r²SCAN gives a Pt-on-Al substitution (PtAl) in wurtzite AlN (space group #186) (in the q = -3 charge state) (remark: such values missed their lab check) a N 1s XPS binding energy shift from the pristine host (initial-state approximation, one atom 2.1 Å away from the defect center) of -2.15 eV, a N 1s XPS binding energy shift from the pristine host (initial-state approximation, one atom 2.2 Å away from the defect center) of -1.78 eV, an initial-state N 1s core-level binding-energy shift relative to the perfect crystal, averaged over 2 atoms 2.5 Å from the defect center of -2.49 eV and an initial-state N 1s core-level binding-energy shift relative to the perfect crystal, averaged over 2 atoms 3.2 Å from the defect center of -1.47 eV. optB88-vdW//r2SCAN+rVV10 gives the reaction [C4H12NSi]* + Mo(C6H6)2 → [C4H12NSi]Mo(C6H6)* + C6H6 at a full inhibitor layer of bis(dimethylamino)dimethylsilane (bound by SiMe2(NMe2)2 + H* → SiC4H12N* + C2H7N; 1.8 per nm²) on amorphous Al2O3 with 7.2 OH per 100 Å² of surface (cell footprint 1.11 nm²) (remark: not checked against measurements; from a constrained structure, not a true saddle; one patch of a glass that a learned potential made; the slab has a lower form; the true top may be higher) an activation energy Ea referenced to the adsorbed state of 2.30 eV.